DFT results

When the gas-phase fragmentation pathway [LaBr]⁺ → [Br]⁺ + La is calculated with ωB97M-V//ωB97X-D3(BJ) (remark: not checked against measurements; includes a large, rough spin-orbit shift; an atom's spin-orbit lowering may be too small), the energy of dissociation at 0 K is 10.46 eV. We ran ωB97M-V//ωB97X-D3(BJ) on the H⁻ + BH2⁺ ion-pair channel of gas-phase BH3 under electron impact (remark: not checked against measurements) and found that its 0 K thermochemical limit for the reaction is 11.92 eV. When the reaction MoCl5 → MoCl4* + Cl* at a full inhibitor layer of pinacolborane (bound by HBpin → BC6H12O2* + ½ H2; 2.6 per nm²) on pristine Mo(110) (cell footprint 1.54 nm², gas pressure set to 10 Pa) is calculated with transition-state theory on optB88-vdW//r²SCAN+rVV10 (remark: not checked against measurements; a product has no bond to the surface, and might desorb; an unconfirmed saddle; each molecule is taken to wait as the bound ion; with estimated vibrations), the log10 of the reverse rate constant in s⁻¹ at 400 °C is 0.6. We ran DFT (PBEsol) on wz-Zn0.67Mg0.33O with In and compensating vacancies on 8.33% and 4.17% of the cation lattice sites, respectively (fully relaxed, single Zn26Mg16In4O48 SQS, single domain) (remark: the same calculation in r2SCAN+rVV10 missed its lab check) and found that its piezoelectric charge coefficient (d33) is 56.1 pm/V, its piezoelectric charge coefficient (d31) is -19.1 pm/V, its piezoelectric charge coefficient (d15) is -8.5 pm/V and its thin-film piezoelectric coefficient d33,f along c, substrate-clamped is 22.52 pm/V. We ran rev-vdW-DF2//r²SCAN+rVV10 on SiH(NMe2)3 adsorbed on amorphous Al2O3 with 7.2 F per nm² (molecular adsorption, coverage 0.90 nm⁻²) (remark: not checked against measurements; one small patch, and a learned potential made the glass; the surface is metastable, as it has a lower form) and found that its energy of adsorption, negative when adsorption is favorable is -1.72 eV. We ran DFT (r2SCAN) on the Σ7 (321)[-111] symmetric tilt grain boundary in bcc Fe (remark: not checked against measurements; r2SCAN probably overstates its magnetism) and found that its separation work with plain, relaxed crystal surfaces as the final state is 3.98 J m⁻². We ran ωB97M-V//r²SCAN+rVV10 on the reaction Al* + F* + H2(g) → AlH* + HF(g) at a top Al atom (originally bonded to 5 F) on (01-12) surface of α-AlF3 at its pentacoordinate site (surface area of 1.92 nm² per cell) (remark: not checked against measurements; a state may be metastable) and found that its reaction energy ΔE for taking up the ligand is 2.28 eV. We ran CCSD(T)//ωB97X-D3(BJ) on the gas-phase dissociation Mg(NH2) → Mg + NH2 (remark: not checked against measurements) and found that its BDE(0 K) is 1.93 eV. When the reaction O-MoCl4* + AlHMe2 → O-MoHCl3* + AlMe2Cl (ligand swap with a co-reactant; following O-H* + MoCl5 → O-MoCl4* + HCl; the grafted Mo is bonded to one O of the surface) on hydroxylated α-cristobalite SiO2(101) with 4.9 single silanols per nm² (A = 1.63 nm² per surface cell) is calculated with r²SCAN+rVV10, the d_Mo-H (new bond, final state) is 1.67 Å. We ran r²SCAN+rVV10 on a supported Ag_3 cluster on bare GaAs(110) (lowest-energy flat-lying configuration) (remark: the program warned about an electronic state) and found that its shortest Ag-Ag distance in the cluster is 2.75 Å, its shortest adsorbate–Ga(surface) distance is 2.57 Å, its cluster charge by Bader (QTAIM) partitioning is 0.13 e, its Σm_Hirshfeld over the cluster atoms (spin only) is 0.3 Bohr magnetons and its E_adh (vs. isolated cluster at its as-adsorbed geometry, positive if bound) is 4.33 eV. We ran r²SCAN+rVV10 on the band of the Hf-Cl stretch of Cl bonded to Hf (2 modes per cell) at the reacting site after the step O-H* + HfCl4 → O-HfCl3* + HCl on Si(100)-(2×1) surface made up of H–Si–Si–OH dimers with all OH groups on one side of the row (in-plane cell area of 1.2 nm²) (remark: the product may have lower forms) and found that its intensity-weighted harmonic frequency ΣI_iω_i/ΣI_i is 364 cm⁻¹ and its harmonic wavenumber with deuterium substituted for hydrogen is 362 cm⁻¹. We ran DFT (LDA) on La-doped wurtzite AlN with La on 8.33% of cation sites ((0001) epitaxial film, +3% biaxial strain, alloy modeled by one Al44La4N48 SQS) (remark: the same calculation in r2SCAN+rVV10 missed its lab check) and found that its piezoelectric coupling coefficient kt^2 is 17.0 %. When the first intermediate in the aqueous cleavage of the Sb-O bond of Sb(OH)2-OSb(OH)2 (a cluster model of the native oxide of a III-V compound of Sb) by F⁻ (3 further explicit waters, etchant at 1 mol/L, associative path; at this point: adduct) is calculated with ωB97M-V/SMD//B3LYP-D4, the bond order (Wiberg) of the Sb–O linkage to the departing fragment is 0.69, the central Sb atomic charge (IAO) is 1.59 e, the IAO partial charge of the leaving oxygen atom is -0.99 e and the new-bond Sb–F Wiberg index is 0.24. When Br⁺ fragment ion production via e⁻ + SeBr4 → SeBr3 + Br⁺ + 2e⁻ in the gas phase is calculated with ωB97M-V//ωB97X-D3(BJ) (remark: not checked against measurements), the 0 K thermochemical limit for the reaction is 12.80 eV. We ran ωB97X-D3(BJ) on the Ta(C2H5)F4···Al(C2H5)2F product complex formed by gas-phase ligand exchange between TaF5 and Al(C2H5)3 (spin-zero state) and found that its S − ΣS(free reactants) at 298 K, 1 bar is -182.6 J/(mol K), its internuclear distance R(F–Al) of the additional bond between the two reactant fragments is 1.83 Å, its MBO(F–Al) for the additional bond between reactants 1 and 2 is 0.54 and its overall charge on the first reactant's atoms by Hirshfeld (stockholder) partitioning is -0.08 e. When Na-Ga co-doped wurtzite ZnO with 25% Na and 25% Ga on the cation sites (fully relaxed Zn24Na12Ga12O48 supercell, one special quasi-random structure) is calculated with r²SCAN+rVV10, the crystal volume per cation-sublattice site is 24.64 Å3, the lattice constant ratio (c/a) is 1.586 and the mean internal coordinate u is 0.3831. We ran r²SCAN+rVV10//rev-vdW-DF2 on the (211) surface of Al3Ti (I4/mmm) (outer planes as cut: Al/Al/Al/Ti at depths of 0.0/0.4/0.8/1.3 Å, axes: 3.8 × 3.8 × 8.6 Å) (remark: not checked against measurements) and found that its surface formation energy (at mid-range chemical potentials) is 1.89 J m⁻². We ran DFT (r2SCAN) on B trapped at a vacancy of Si in RhSi (Pnma) (remark: not checked against measurements) and found that its base-10 logarithm of the number of vacancies per host atom needed to bind half of the boron atoms at 100 °C is -33.9, its base-10 logarithm of the number of vacancies per host atom needed to bind half of the boron atoms at 400 °C is -19.1 and its base-10 logarithm of the number of vacancies per host atom needed to bind half of the boron atoms at 800 °C is -12.3. When substitutional Y on the Hf site with a paired O vacancy at the 180° domain boundary on the (100) plane in polar Pca2₁ HfO2 (unreversed tetragonal mode, in-register polar layers, q = +1, pair at nonpolar parent positions (0.5, 0, 0.5) and (0.25, -0.25, 0.75), O site (CN = 3), ADW = 51 Å² per pair) is calculated with LDA on r²SCAN+rVV10 geometries (remark: not checked against measurements; the wall slides freely from some places; the fixed cell favours places midway through a step; uncorrected for its images' field, which can attract the wall), the Eb to the domain wall (positive if attractive) is 0.563 eV. When the initial uptake of tetrakis(dimethylamido)hafnium after the inhibitor trimethoxy(phenyl)silane (100 Pa; a layer with a one-molecule gap in each cell wherever it stays) on bare W(110) versus amorphous Si3N4 with 4.3 NH2 and 4.3 NH per nm² (precursor at 10 Pa) is calculated with transition-state theory on optB88-vdW//r²SCAN+rVV10 (no better than guessing on published processes) (remark: r2SCAN+rVV10 missed its lab check on sticking probabilities; first steps on ideal surfaces, not a film's selectivity; one patch of a glass that a learned potential made; the slab has a lower form; this approach missed its lab check on selectivity; uptake on W(110) may be too high), the log10 of the ratio of the uptake rate on W(110) to that on Si3N4 at 150 °C is 0.3, the log10 of the ratio of the uptake rate on W(110) to that on Si3N4 at 250 °C is 1.9 and the log10 of the ratio of the uptake rate on W(110) to that on Si3N4 at 350 °C is 3.3. When solid Cu2(C8H18Si2)2(C2O4) (C8H18Si2 has SMILES C[Si](C)(C)C#C[Si](C)(C)C, C2O4 has SMILES O=C([O-])C(=O)[O-]) (molecular solid, C2/c, 2 f.u. per primitive cell) is calculated with rev-vdW-DF2, the mass density is 1.407 g/cm3 and the lattice parameter along the unique axis is 9.404 Å. When the reaction RuO(tmm)* → RuO* + tmm* on Ru(10-15) (tmm: trimethylenemethane) is calculated with harmonic transition-state theory on RPBE//rev-vdW-DF2, the log10(kf/s⁻¹) at 200 °C is 7.4, the log10(kf/s⁻¹) at 300 °C is 8.4, the log10(kf/s⁻¹) at 400 °C is 9.1 and the log10 of the reverse reaction rate per site in s⁻¹ at unit coverages and 300 °C is 7.6. When In-doped wurtzite GaN with In on 33.3% of cation sites ((0001)-oriented film at +3% biaxial strain, single Ga32In16N48 special quasirandom structure, monodomain) is calculated with DFT (LDA) (remark: not checked against measurements), the elastic modulus C11 is 264 GPa, the elastic modulus C12 is 90 GPa, the elastic modulus C13 is 90 GPa, the elastic modulus C33 is 277 GPa and the elastic modulus C44 is 81 GPa. We ran ωB97X-D3(BJ) on gaseous AlCl(NMe2)2⁻ (doublet, anion of: chlorobis(dimethylamido)aluminium) and found that its zero-point vibrational energy (ZPVE) is 4.472 eV. When polar orthorhombic (Pca21) Hf0.5Zr0.5O2 with Ca on 3.12% of the cation sites and compensating vacancies on 1.56% of the O sites ((001) film at 0% biaxial strain, one quasi-random Zr16Hf15CaO63 cell, uniform polarization reversal through the tetragonal structure) is calculated with HSE06 on r²SCAN+rVV10 geometries, the calculated bandgap (at the transition state) is 5.54 eV. We ran optB88-vdW//rev-vdW-DF2 on the fragmentation of surface-bound SiCl2N(C(CH3)(NCH3))(CH3) into SiCl2 and N,N'-dimethylacetamidinate (Me-amd) adsorbates on IrSi(011) with silicon termination (lattice constants b < a < c) (Me-amd: N,N'-dimethylacetamidinate) (remark: not checked against measurements) and found that its ΔrE for separately adsorbed species is -0.16 eV. When gaseous MnCp(CO)2(NMe3) is calculated with PBE0-D3(BJ), the permanent dipole moment is 4.62 D, the highest occupied molecular orbital eigenvalue, ε_HOMO is -5.52 eV, the calculated ΔE_HOMO-LUMO is 5.13 eV, the zero-point vibrational energy is 596.8 kJ mol⁻¹, the S° at T = 298 K is 488 J/(mol K) and the harmonic frequency of the mode with the highest IR intensity is 1986 cm⁻¹. When N on C's site next to interstitial O in 4H-SiC (P63mc) (4H polytype, charge 0, spin 1/2, on the quasi-cubic site of C, about Cs symmetry, nucleus: Si with 1 O at 1.62 Å, 2 C at 1.85 Å and 1 N at 1.95 Å, with the most spin) is calculated with hybrid DFT (HSE06) (remark: this charge is never the stable one), the Voronoi spin population of the atom is 0.282 electrons, the local s-channel spin population (PAW-sphere projection) is 0.031 electrons, the local p-channel spin population (PAW-sphere projection) is 0.084 electrons and the Nd↑ − Nd↓ in the atom's PAW sphere is 0.023 electrons. We ran PBEsol ΔSCF on r²SCAN+rVV10 geometries on an N atom (in N2; bonded to N, and to Co of the surface) of reacted N2O (split into N2 (on Co) and O (on Co)) on bare Co(0001) surface (adsorbed at a surface density of 1.19 × 10¹⁴ per cm²) (remark: not checked against measurements; other products may be lower) and found that its shift in the nitrogen 1s binding energy with respect to nitrogen bonded to nitrogen in gaseous N2O, once the adsorbate-free surface's work function is added is -3.15 eV. When NO adsorbed on N-terminated ε-TaN(10-11) is calculated with rev-vdW-DF2, the shortest N-Ta distance (adsorbate N, surface Ta) is 2.01 Å, the shortest O-Ta distance (adsorbate O, surface Ta) is 2.12 Å and the d_N–O of the adsorbed species is 1.49 Å. We ran RPA on Ru(0001) under a methylated silica monolayer that faces it with 2 metal-bound oxygens and 2 hydroxyl groups per Si8O12 cell (model low-k film) (remark: not checked against measurements; an idealized interface; sensitive to the k-points) and found that its energy gained as the hydroxylated monolayer bonds to the metal and releases H2 (positive if favorable) is 0.338 J/m². We ran HISS on a Ge dangling bond (backed by two Ge and one O) near the interface of GeO2 on Ge(001) (0.9 Å into the Ge from interface 1, total charge 0, reaction: Ge-H + H2O → Ge-OH + H2) (remark: one path at one site in one model; an end point may not be fully relaxed; the products have a lower arrangement; not checked against measurements) and found that its energy of the reaction end point, taking the isolated charge-neutral passivated site plus H2O(g) as zero is 0.88 eV.